Calculated properties

Calculations on Tl4CuAg3S4 (I-42m) with WC (remark: doubtful: it includes the strain energy of another functional's geometry) yield a mixing energy relative to TlCuS and TlAgS in the P4/nmm structure of 13.96 meV/atom.

With rVV10, we obtain for Tl4Cu3AgS4 (I-42m) (remark: doubtful: the cell and its end members may not have kept one structure) a mixing energy relative to TlCuS and TlAgS in the P4/nmm structure of 17.20 meV/atom.